{"compound": "Si0.5Ge0.5(100)-(2×1):Cl (1 Cl per dimer atom)", "system": "SiH3Cl adsorbed, surface cell area 1.22 nm²", "method": "r2SCAN+rVV10", "remark": "one random arrangement of the alloy", "nearest-neighbour distance from the molecule's Si to surface Cl [angstrom]": 3.62}